DFT results

| Compound | Case | Method | Remark | Energy of the initial state relative to the neutral dangling bond alone, H2 in the gas and an electron at the conduction edge of 4H-SiC [eV] | Energy of the transition state relative to the neutral dangling bond alone, H2 in the gas and an electron at the conduction edge of 4H-SiC [eV] | Energy of the final state relative to the neutral dangling bond alone, H2 in the gas and an electron at the conduction edge of 4H-SiC [eV] |
|---|---|---|---|---|---|---|
| C dangling bond (three Si back bonds) near the interface of SiO2 with the polar faces of 4H-SiC | 0.8 Å into the 4H-SiC from interface 2, the C face, (000-1), of 4H-SiC against SiO2, total charge -1, reaction: C-H + H in a bond of the channel → bare C + H2 | r2SCAN | one path at one site in one model; the same calculation in HSE06 missed its lab check | -0.71 | 0.32 | -0.54 |